DFT results

r2SCAN gives Fe6Cu2Al [R-3] a K_0 of 158 GPa.
r2SCAN predicts that the FeNiP (101̄0) surface [P6̄2m, No. 189] has a surface formation energy of 1.60 J/m2.
r2SCAN predicts that Al₂ZrO₅ [Pbam, No. 55] has a K_0 of 217 GPa.
r²SCAN+U predicts that NbV₇O₈ [C2/m, No. 12] has a formation energy per atom of -2.00 eV per atom.
r²SCAN+U gives CuMnAsO4 [Cmcm] a formation energy per atom of -1.48 eV per atom.
r²SCAN+U predicts that Fe₂OF₄ [Amm2, No. 38] has a largest atomic magnetic moment of 3.98 μB, a saturation magnetic polarisation J_s of 0.00 T and a magnetic energy difference ΔE = E_other − E_FM (lowest-energy other order) of -176 meV per magnetic atom.
r²SCAN+U gives HoCdMnScO₆ [R3, No. 146] a mean atomic volume of 12.0 Å^3/atom.
r2SCAN predicts that La₅Cu₄GaAl₁₅ [I4, No. 79] has a formation energy per atom of -0.52 eV per atom.
r2SCAN gives Hg2SiOF6 [Fd-3m] a D_calc of 7.70 g/cm3, an E_hull (compound itself excluded from the hull) of 19 meV atom⁻¹ and an energy of cohesion of 3.64 eV per atom.
r2SCAN predicts that the LiGaSn₂P₄ (211) surface [I4̄, No. 82] (remark: may be polar) has a surface formation energy of 0.76 J/m2.
r2SCAN predicts that the GaTiSbO₆ (110) surface [P4̄2₁m, No. 113] has an ionization potential of 7.89 eV.
r²SCAN+U predicts that Li₂₄Ni₉Ge₂O₂₅ [P3̄1m, No. 162] has a K_0 of 109 GPa.
r²SCAN+rVV10 predicts that 2H-niobium disulfide [P6₃/mmc, No. 194] has a modulus of rigidity (G) of 33 GPa and a Young's modulus of elasticity of 81 GPa.
r²SCAN+U predicts that Cu₃Co₉O₁₆ [Cm, No. 8] has a K_0 of 214 GPa.
r2SCAN predicts that the SrLa₃Y₃HfO₁₂ (111̄) surface [P1, No. 1] has a surface formation energy of 1.27 J/m2.
r²SCAN+rVV10 predicts that niobium monofluoride [C2/m, No. 12] has a formation energy per atom of -2.03 eV per atom.